* Cs2AgBiBr6 double perovskite: DFT (r2SCAN) cohesive energy 2.76 eV per atom
* orthorhombic Cd2SnO4: r2SCAN+rVV10 cohesive energy 4.12 eV per atom
* Li2GeO3 [Cmc21]: r2SCAN+rVV10 cohesive energy 4.80 eV per atom
* Mo3 Sb7 [#229]: r2SCAN+rVV10 cohesive energy 3.78 eV per atom
* Cu1 Gd2 O4 [#139]: r2SCAN+rVV10 cohesive energy 6.38 eV per atom
* SbF3 [Ama2]: r2SCAN+rVV10 cohesive energy 3.87 eV per atom [measured: cohesive energy 352 kcal/mol, or 3.82 eV per atom (298 K)]
* Ce3Pd3Bi4 [I-43d]: DFT (r2SCAN) cohesive energy 4.23 eV per atom
* Hg1 O4 S1 [#31], based on the r2SCAN crystal structure: RPA cohesive energy 3.28 eV per atom